{"compound": "La5Ge5Si2", "space_group": "Cmcm, orthorhombic", "method": "r²SCAN, for the best-conducting or the mean polarisation", "remark": "above a zero of ε1 at 0.92 eV that is too damped to count", "energy of the lowest plasmon for the best-conducting or the mean polarisation [eV]": 13.49}